Calculations on tetragonal Mg5Te4S (I-4m2, tetragonal) with r2SCAN+rVV10 yield a distance to the next valence band of 0.00 eV.

With r2SCAN+rVV10, we obtain for C17H22N2O2 (P1) a distance to the next valence band of 0.34 eV.

With r2SCAN+rVV10, we obtain for Tl3AsS3 (R3m) a distance to the next valence band of 0.00 eV.

With r2SCAN+rVV10, we obtain for orthorhombic Cs2ZrBi2 (Ibam, orthorhombic) a distance to the next valence band of 0.69 eV.

With r2SCAN+rVV10, we obtain for triclinic C18H10Cl2N2O2 (P-1, triclinic) a distance to the next valence band of 1.37 eV.

Calculations on trigonal TeS2 (P-3m1, trigonal) with r2SCAN+rVV10 yield a distance to the next valence band of 1.23 eV.

With r²SCAN, we obtain for monoclinic SrTi2F10 (C2/c, monoclinic) a distance to the next valence band of 0.00 eV.

With r²SCAN, we obtain for monoclinic NaNb3Te4O16 (P2_1/m, monoclinic) a distance to the next valence band of 0.11 eV.

Calculations on K4Tb3HoS8 (R-3m) with r2SCAN+rVV10 yield a distance to the next valence band of 0.00 eV.

Calculations on V2O5 (Cc) with r²SCAN yield a distance to the next valence band of 0.22 eV.

Calculations on monoclinic La2Si3O9 (C2/m, monoclinic) with r²SCAN yield a distance to the next valence band of 0.04 eV.

Calculations on monoclinic Cs2SiS3 (C2/m, monoclinic) with r2SCAN+rVV10 yield a distance to the next valence band of 0.00 eV.